Simulation summary

Crystal & Space group & Case & Functional & Remark & Result \\
\hline
ordered Ge$_{0.5}$Si$_{0.5}$O$_2$ & Pmn2$_1$ & +0.8% isotropic strain within the (001) plane & PBEsol & - & m$_h$* (harmonic average over directions) 1.291 m_0; elastic strain energy 1.595 meV atom⁻¹; ⟨σ$_∥$⟩ (tension positive) 3.797 GPa \\
Pb$_3$SnTi$_2$O$_9$ & Cmmm & under an applied pressure of 3 GPa & PBEsol & doubtful & m$_h$* (harmonic average over directions) 0.476 m_0 \\
Hf$_2$ZrSi$_3$N$_8$ & P1 & - & PBEsol & - & m$_h$* (harmonic average over directions) 1.567 m_0 \\
HgBe3S2Se2 & Pmm2 & -2% biaxial strain in the (010) plane & r²SCAN+SOC & doubtful & m$_h$* (harmonic average over directions) 0.490 m_0 \\